DFT results

| Formula | Symmetry | Method | Stiffness matrix element C44 [GPa] | ν_VRH | Longitudinal acoustic velocity (polycrystalline average) [km/s] | vt (polycrystal) [km/s] | Debye temperature from elastic wave velocities [K] |
|---|---|---|---|---|---|---|---|
| rhombohedral CHfN3Zr3 | R3m | PET-MAD-S 1.6 (machine-learned potential) | 167.6 | 0.218 | 6.801 | 4.085 | 582.9 |